intermetallic Ti4Nb2Mo, film, in (001) orientation,, about 12 Å thick ({11-20} on the underlying hexagonal axes), with Cr for the outermost Nb by DFT (PBEsol) -> mean nearest-neighbor separation 2.476 Å, thickness between the outermost atoms 10.05 Å, substituent–host nearest-neighbor distance in the film 2.319 Å
Ti2TaMo3 in P4mm, (110) surface, 6.7 Å film by DFT (r2SCAN) -> mean nearest-neighbor separation 2.646 Å, vertical distance between the film's topmost and bottommost nuclei 4.495 Å, shortest nearest-neighbor distance 2.576 Å